{"formula": "orthorhombic Ga6La3Sr", "sg": "Amm2", "xc": "r²SCAN", "ρ_calc [g cm⁻³]": 5.85, "ΔE vs. competing phases [meV/atom]": 19, "energy of cohesion [eV/atom]": 3.78, "density of states at the Fermi level [per eV per atom]": 0.51}
{"formula": "trigonal AlGeAsO6", "sg": "P312", "xc": "r²SCAN", "ρ_calc [g cm⁻³]": 5.50, "ΔE vs. competing phases [meV/atom]": 80, "energy of cohesion [eV/atom]": 5.02}
{"formula": "orthorhombic Os2W", "sg": "Cmcm", "xc": "r²SCAN", "ρ_calc [g cm⁻³]": 21.32, "ΔE vs. competing phases [meV/atom]": 104, "energy of cohesion [eV/atom]": 8.01, "density of states at the Fermi level [per eV per atom]": 0.75}
{"formula": "monoclinic SiBO3Cl", "sg": "P2_1", "xc": "r2SCAN+rVV10", "ρ_calc [g cm⁻³]": 2.12, "energy of cohesion [eV/atom]": 5.99}
{"formula": "BaSbO2Cl", "sg": "Cmcm", "xc": "r2SCAN+rVV10", "ρ_calc [g cm⁻³]": 5.27, "ΔE vs. competing phases [meV/atom]": -58, "energy of cohesion [eV/atom]": 4.80}
{"formula": "Ba2AgGe", "sg": "Amm2", "xc": "r²SCAN", "ρ_calc [g cm⁻³]": 5.42, "energy of cohesion [eV/atom]": 3.14, "density of states at the Fermi level [per eV per atom]": 0.664}
{"formula": "cubic PtLi", "sg": "Pm-3m", "xc": "GGA-PBE", "ρ_calc [g cm⁻³]": 13.04, "ΔE vs. competing phases [meV/atom]": 131, "energy of cohesion [eV/atom]": 4.06, "density of states at the Fermi level [per eV per atom]": 0.36}
{"formula": "tetragonal LiCsS", "sg": "P4/nmm", "xc": "r2SCAN+rVV10", "ρ_calc [g cm⁻³]": 3.75, "ΔE vs. competing phases [meV/atom]": -23, "energy of cohesion [eV/atom]": 3.24}
{"formula": "tetragonal Pt2LuSi2", "sg": "P4/nmm", "xc": "r²SCAN", "ρ_calc [g cm⁻³]": 12.32, "ΔE vs. competing phases [meV/atom]": -20, "energy of cohesion [eV/atom]": 6.07, "density of states at the Fermi level [per eV per atom]": 0.44}
{"formula": "trigonal Rh2SiTe2", "sg": "P-3m1", "xc": "r²SCAN", "ρ_calc [g cm⁻³]": 7.69, "ΔE vs. competing phases [meV/atom]": 179, "energy of cohesion [eV/atom]": 4.46, "density of states at the Fermi level [per eV per atom]": 0.51}
{"formula": "Li4TaN3", "sg": "Ibca", "xc": "r²SCAN", "ρ_calc [g cm⁻³]": 5.00, "ΔE vs. competing phases [meV/atom]": -32, "energy of cohesion [eV/atom]": 4.63}
{"formula": "tetragonal Ru2DySi2", "sg": "I4/mmm", "xc": "r²SCAN", "ρ_calc [g cm⁻³]": 8.49, "ΔE vs. competing phases [meV/atom]": -172, "density of states at the Fermi level [per eV per atom]": 0.42}
{"formula": "orthorhombic PdLi2O2", "sg": "Immm", "xc": "r²SCAN", "ρ_calc [g cm⁻³]": 4.91, "ΔE vs. competing phases [meV/atom]": -37, "energy of cohesion [eV/atom]": 4.08, "expt.": "density = 4.85 g/cm³ (Li2CuO2 type, single crystal, X-ray density, single-crystal X-ray diffraction)"}
{"formula": "Rb2LiTlCl6", "sg": "Fm-3m", "xc": "r2SCAN+rVV10", "ρ_calc [g cm⁻³]": 3.74, "ΔE vs. competing phases [meV/atom]": 4, "energy of cohesion [eV/atom]": 3.12}
{"formula": "cubic Pt2Rb", "sg": "Fd-3m", "xc": "GGA-PBE", "ρ_calc [g cm⁻³]": 12.50, "ΔE vs. competing phases [meV/atom]": -26, "energy of cohesion [eV/atom]": 3.98, "density of states at the Fermi level [per eV per atom]": 0.43}
{"formula": "monoclinic Sc2Ca3O6", "sg": "C2/m", "xc": "r²SCAN", "ρ_calc [g cm⁻³]": 3.43, "energy of cohesion [eV/atom]": 6.30}
{"formula": "cubic SrCsBr3", "sg": "Pm-3m", "xc": "r²SCAN", "ρ_calc [g cm⁻³]": 3.60, "ΔE vs. competing phases [meV/atom]": 21, "energy of cohesion [eV/atom]": 3.57}
{"formula": "tetragonal KBr", "sg": "P4_2/mmc", "xc": "r²SCAN", "ρ_calc [g cm⁻³]": 2.05, "ΔE vs. competing phases [meV/atom]": 189, "energy of cohesion [eV/atom]": 2.89, "expt.": "KBr (rocksalt, Fm-3m): density = 2.75 g/cm³, cohesive energy = 142.1 kcal/mol, or 3.081 eV per atom (single crystal, atomization enthalpy from heat of formation)"}
{"formula": "RbAlO2", "sg": "Fd-3m", "xc": "r²SCAN", "ρ_calc [g cm⁻³]": 3.71, "ΔE vs. competing phases [meV/atom]": 21, "energy of cohesion [eV/atom]": 5.27}
{"formula": "monoclinic Co2CaO4", "sg": "P2_1/m", "xc": "GGA-PBEsol", "ρ_calc [g cm⁻³]": 5.01}
{"formula": "orthorhombic NiLuB4", "sg": "Cmmm", "xc": "GGA-PBE", "ρ_calc [g cm⁻³]": 8.25, "energy of cohesion [eV/atom]": 6.20, "density of states at the Fermi level [per eV per atom]": 0.34}
{"formula": "orthorhombic BiI3", "sg": "Cmcm", "xc": "optB86b-vdW", "ρ_calc [g cm⁻³]": 6.28, "ΔE vs. competing phases [meV/atom]": 62, "expt.": "BiI3 (R-3): density = 5.7 g/cm³ (293 K)"}
{"formula": "hexagonal PdLi2Si3", "sg": "P6_3/mmc", "xc": "r²SCAN", "ρ_calc [g cm⁻³]": 3.91, "ΔE vs. competing phases [meV/atom]": -18, "energy of cohesion [eV/atom]": 3.93, "density of states at the Fermi level [per eV per atom]": 0.12}
{"formula": "RhIr2Te4Se2", "sg": "C2/m", "xc": "GGA-PBEsol", "ρ_calc [g cm⁻³]": 9.73, "density of states at the Fermi level [per eV per atom]": 0.16}